According to optB88-vdW//rev-vdW-DF2, the reaction Ru(Me-amd)2(CO)2* + H* → Ru(Me-amd)(CO)2* + HMe-amd* on Ru(0001) (HMe-amd: N,N'-dimethylacetamidine, Me-amd: N,N'-dimethylacetamidinate) (remark: the same calculation in rev-vdW-DF2 missed its lab check; the saddle is only one stage's, and another may be higher; DFT didn't follow the whole path) has a reaction barrier referenced to the separately adsorbed reactants of 0.80 eV.
At the r2SCAN level, AuAl2 (space group Fm-3m, no. 225) (fluorite lattice, pulled along [100], free to deform laterally and in shear) (remark: past the first instability in r2SCAN) shows a volumetric strain at a tensile strain of 17.5% of 4.1 %, a volumetric strain at a tensile strain of 20% of 5.0 %, a volumetric strain at a tensile strain of 22.5% of 6.0 %, a volumetric strain at a tensile strain of 25% of 6.9 %, a volumetric strain at a tensile strain of 27.5% of 8.0 % and a volumetric strain at a tensile strain of 30% of 9.3 %.